Co in Fm-3m, No. 225, adsorbed atomic H on the (111) surface, unreconstructed (332), 11.3-Å-wide terraces bounded by close-packed B steps (triangular microfacet), one H per 7.3 Å of step in an hcp hollow at the step, with 2 terrace and 1 step-edge Co neighbours by RPBE on rescaled PBEsol geometries => μ(H) 0.0 μ_B